Calculated properties

Calculations on the gas-phase ion-pair formation e⁻ + BMeF → BF⁺ + CH3⁻ + e⁻ with PBE0-D3(BJ)//ωB97X-D3(BJ) (remark: not checked against measurements) yield a thermodynamic threshold (T = 0 K) of 13.32 eV.